Simulation summary

Task: estimate the r²SCAN result for ZrPd2P2 in P-3m1.
Answer: DOS within ~0.4 eV of EF 0.540 states/eV per atom

Q: What does AM05 give for CoPd2(110) surface in Immm (10.9 Å thick film)?
A: The theoretical bandgap energy is 0.00 eV.